First-principles data

r2SCAN run on ZnK2MgH5F (I4mm) (remark: doubtful: the cell and its end members may not have kept one structure) finished: alloy formation enthalpy from the Fm-3m parent compounds MgK2ZnF6 and MgK2ZnH6 = -10.22 meV/atom
PET-MAD-S 1.6 (machine-learned potential) run on MgK2ZnH4F2 (I4/mmm) (remark: doubtful: the cell and its end members may not have kept one structure) finished: alloy formation enthalpy from the Fm-3m parent compounds MgK2ZnF6 and MgK2ZnH6 = -19.72 meV/atom